{"formula": "O-site N with added H close to the a-HfO₂/a-InGaZn₄O₇ interface", "case": "distance from interface 1 into the amorphous InGaZn₄O₇: 0.5 Å", "xc": "r2SCAN", "remark": "one site in one model; the passivant doesn't stay bonded at the defect; its depth differs with its charge; this method missed its lab check", "relaxed O-H bond length, charge +4 [angstrom]": 0.987, "harmonic O-H stretch wavenumber, charge state +4 [cm⁻¹]": 3371, "anharmonic ν̃(O–H) stretch, charge state +4 [cm⁻¹]": 3107, "harmonic O-D bond-stretching wavenumber, charge state q = +4 [cm⁻¹]": 2454, "anharmonic O-D stretching frequency, charge state +4 [cm⁻¹]": 2316}
{"formula": "O vacancy with added H and F near the interface of amorphous Al₂O₃ on amorphous InGaZn₄O₇", "case": "distance from interface 1 into the amorphous Al₂O₃: 0.1 Å", "xc": "r2SCAN", "remark": "one site in one model; this method missed its lab check", "relaxed O-H bond length, charge +2 [angstrom]": 0.976, "harmonic O-H stretch wavenumber, charge state +2 [cm⁻¹]": 3548, "anharmonic ν̃(O–H) stretch, charge state +2 [cm⁻¹]": 3342, "harmonic O-D bond-stretching wavenumber, charge state q = +2 [cm⁻¹]": 2583, "anharmonic O-D stretching frequency, charge state +2 [cm⁻¹]": 2473}
{"formula": "Ga-site Si with added H close to the a-Al₂O₃/a-InGa₃Zn₂O₈ interface", "case": "distance from interface 1 into the amorphous InGa₃Zn₂O₈: 2.0 Å", "xc": "r2SCAN", "remark": "one site in one model; the passivant doesn't stay bonded at the defect; its depth differs with its charge; this method missed its lab check", "relaxed O-H bond length, charge +2 [angstrom]": 1.006, "harmonic O-H stretch wavenumber, charge state +2 [cm⁻¹]": 2897, "anharmonic ν̃(O–H) stretch, charge state +2 [cm⁻¹]": 2416, "harmonic O-D bond-stretching wavenumber, charge state q = +2 [cm⁻¹]": 2109, "anharmonic O-D stretching frequency, charge state +2 [cm⁻¹]": 1865}
{"formula": "O on As's site with added H near the interface of Al2O3 on As-terminated In0.5Ga0.5As(001)", "case": "4.4 Å beneath the top (001) surface of In₀.₅Ga₀.₅As, As-terminated, in contact with Al₂O₃, interface 1", "xc": "r2SCAN", "remark": "one site in one model; its depth differs with its charge; this method missed its lab check", "relaxed O-H bond length, charge +2 [angstrom]": 0.971, "harmonic O-H stretch wavenumber, charge state +2 [cm⁻¹]": 3628, "anharmonic ν̃(O–H) stretch, charge state +2 [cm⁻¹]": 3412, "harmonic O-D bond-stretching wavenumber, charge state q = +2 [cm⁻¹]": 2641, "anharmonic O-D stretching frequency, charge state +2 [cm⁻¹]": 2527}